Calculated properties

Within HISS, the V_O-2H complex in a-InGaZnO with In:Ga:Zn = 1:3:2 (mean over sites) (remark: a learned potential made the glass; not checked against measurements) is found to have an E_CBM - E(2+/0) of 0.00 eV and an Ec − E(+2/0), both charge states taken after any downhill hop of 0.16 eV.

Within harmonic transition-state theory on RPBE//rev-vdW-DF2, the reaction Al(CH3)2(Cp)* → Al(CH3)(Cp)* + CH3* on Al/Ni-terminated NiAl(110) is found to have a log10 of the reverse rate constant in s⁻¹ at 300 °C, per site at unit coverages of 11.0 and a log10 of the reaction probability per incident gas molecule at 300 °C of -10.7.